Calculated properties

[LDA on r2SCAN+rVV10 geometries] unsupported 8-cation-layer (011) slab cleaved from ferroelectric o-ZrO₂ (Pca21), NH-for-O substitution on both sides, 1 per side per 38 Å² cell, polar c-axis, sides named by the as-cut polarization direction (remark: not checked against measurements; the film left that phase as it relaxed, and what it became depends on the search): slab excess energy over the bulk crystal and isolated NH₃ and H₂O at 0 K, divided by the combined area of both faces = 1.918 J/m2, excess energy over the bulk monoclinic (P21/c) polymorph and free NH₃ and H₂O molecules at 0 K = 606.1 meV per cation
[one-shot HSE06 on r2SCAN+rVV10 orbitals and geometries] free-standing (0001) film of 4 cation layers cut from hexagonal (P-3m1) La2O3, hkl for a 3.9 × 3.9 × 6.1 Å cell, 2×2 in-plane cell, +3 H₂O per face per 53 Å² (remark: not checked against measurements; the film left that phase as it relaxed, and what it became depends on the search; the phase may yet survive in DFT): slab energy in excess of the bulk crystal and free H₂O at 0 K, divided by the total area of both surfaces = -0.434 J/m2, energy relative to the bulk hexagonal (P-3m1) phase and free H2O at 0 K = -181.1 meV per cation
[one-shot HSE06 on r2SCAN+rVV10 orbitals and geometries] vacuum-separated Hf₀.₅Zr₀.₅O₂ (112) slab containing 8 cation planes and constructed from the tetragonal structure (space group P42/nmc), indexed on a 3.6 × 3.6 × 5.2 Å cell, Hf and Zr in alternate planes, in-plane lattice relaxed, with areas as cut, bare (remark: not checked against measurements; the film left that phase as it relaxed, and what it became depends on the search): surface excess energy per unit area relative to the parent crystal, averaged over both sides = 1.374 J/m2, relative energy ΔE referenced to monoclinic P21/c bulk = 519.0 meV per cation
[HSE06 on r2SCAN+rVV10 geometries] vacuum-separated HfO₂ (001) slab containing 6 cation planes and constructed from the tetragonal structure (space group P42/nmc), indexing cell 3.6 Å × 3.6 Å × 5.2 Å, H₂O uptake of 4 per 25 Å² per side (remark: not checked against measurements; the film left that phase as it relaxed, and what it became depends on the search): slab energy in excess of the bulk crystal and free H₂O at 0 K, divided by the total area of both surfaces = -1.018 J/m2, relative energy (references: bulk monoclinic P21/c and free H₂O, 0 K) = -114.5 meV per cation
[r2SCAN+rVV10] free-standing wurtzite (P6_3mc) ZnO(0001) slab with 2 cation layers, bare, faces named by its polarization as cut (remark: not checked against measurements; the film left that phase as it relaxed, and what it became depends on the search): surface excess energy per unit area relative to the parent crystal, averaged over both sides = 0.953 J/m2, excess energy over wurtzite bulk (P63mc) = 537.4 meV per cation, vacuum level difference between the polar faces (positive minus negative) = -0.02 eV
[PBEsol on r2SCAN+rVV10 geometries] free-standing wurtzite (P6_3mc) AlN(0001) slab with 6 cation layers, 2×2 surface unit cell, area 33 Å², 2 F⁻ added to the positively charged face and an equal number of H⁺ to the negatively charged face (remark: not checked against measurements; includes the effect of the field from its faces' net charge): slab energy in excess of the bulk crystal and free HF at 0 K, divided by the total area of both surfaces = 0.826 J/m2, formation energy from bulk wurtzite (P63mc) and free HF molecules at 0 K = 143.2 meV per cation, E_ads per charge pair put on the faces of the bare film by taking up HF (negative if favourable) = -5.794 eV
[one-shot HSE06 on r2SCAN+rVV10 orbitals and geometries] substrate-free film with 2 layers of cations cut parallel to (001) from a theta-phase Al₂O₃ crystal (C2/m), clean slab, indexed to a 11.8 × 2.9 × 5.6 Å bulk cell (remark: not checked against measurements; the film left that phase as it relaxed, and what it became depends on the search): surface excess energy per unit area relative to the parent crystal, averaged over both sides = 1.021 J/m2, energy relative to the bulk α (corundum, R-3c) phase = 589.9 meV per cation
[LDA on r2SCAN+rVV10 geometries] unsupported (010) thin film of β-phase (C2/m) Ga₂O₃ with a thickness of 3 cation layers, clean slab, indexed to a 12.2 × 3.0 × 5.8 Å bulk cell (remark: not checked against measurements; the film left that phase as it relaxed, and what it became depends on the search): surface excess energy per unit area relative to the parent crystal, averaged over both sides = 1.248 J/m2, energy relative to the bulk β (C2/m) phase = 897.5 meV per cation, absolute difference in E_vac between the top and bottom surfaces = 0.00 eV